[SevenNet-l3i5 (machine-learned potential)] BaBiFS2 (100) surface (space group P4/nmm), 8.4 Å film: E_surf = 0.27 J m-2
[DFT (PBEsol)] Ba4Ca2Sr3 (010) surface (space group C2/m), 13.3 Å film: E_surf = 0.40 J m-2